First-principles data

crystal, case, method, signed vertical distance of B above the clean slab's top atoms [Å], nearest B–Cu separation [Å], partial charge on B from Bader analysis [e]
interstitial B in the Cu(110) subsurface, "1.8 boron atoms per nm², in the most stable of the sites lying 2.15 to 4.3 Å under the surface", rev-vdW-DF2, -3.67, 1.95, -0.13